DFT results

cubic SrTiO3 (Pm-3m), Pt on Sr's site by DFT (r2SCAN) (remark: this charge state isn't settled) -> shortest Pt–O separation, defect charge 0 2.03 Å, platinum displacement from the lattice site in the 0 charge state 1.55 Å